amorphous silicon oxycarbide with 9% C and no H (modelled as Si42C10O64), reaction Si-C + H2S → Si-SH + H-C of one molecule with one Si-C bond, at one 1.93 Å bond picked as typical, with the attacked Si bonded to 2 O and 2 C, and the leaving C to 4 Si at angles of 108°, 111° and 127° to the bond / r²SCAN on r²SCAN+rVV10 geometries (remark: barely checked against measurements; the glass is a bond-switching model; probably about 0.2 eV too low, to judge by coupled cluster on molecules) / energy of the activated complex relative to the free gas and the bare glass: 3.32 eV / Ea (from the molecule's lowest state next to the bond): 3.43 eV
bond-switching model of amorphous SiO2 at normal density, reaction Si-O + HBr → Si-Br + H-O of one molecule with one Si-O bond, at one Si–O–Si linkage of 133°, 1.63 Å breaking bond selected for a low-energy final state, target Si bonded to 4 O, leaving O to 2 Si / r²SCAN on r²SCAN+rVV10 geometries (remark: barely checked against measurements; the glass is a bond-switching model; probably about 0.2 eV too low, to judge by coupled cluster on molecules) / energy of the activated complex relative to the free gas and the bare glass: 0.92 eV / Ea (from the molecule's lowest state next to the bond): 1.10 eV
Si40O70 model of amorphous SiOₓ with x = 1.75, reaction Si-Si + NH3 → Si-NH2 + H-Si of one molecule with one Si-Si bond, minimum over the sampled bonds of this type / r²SCAN on r²SCAN+rVV10 geometries (remark: barely checked against measurements; the glass is a bond-switching model; probably about 0.2 eV too low, to judge by coupled cluster on molecules) / energy of the activated complex relative to the free gas and the bare glass: 1.58 eV
amorphous GeS2, reaction Ge-S + H2 → Ge-H + H-S of one molecule with one Ge-S bond, at one 2.22 Å bond picked as typical, with the attacked Ge bonded to 4 S, and the leaving S to 2 Ge at an angle of 106° to the bond / rev-vdW-DF2 on r²SCAN+rVV10 geometries (remark: barely checked against measurements; a learned potential made the glass; probably about 0.2 eV too low, to judge by coupled cluster on molecules) / energy of the activated complex relative to the free gas and the bare glass: 1.93 eV / Ea (from the molecule's lowest state next to the bond): 2.01 eV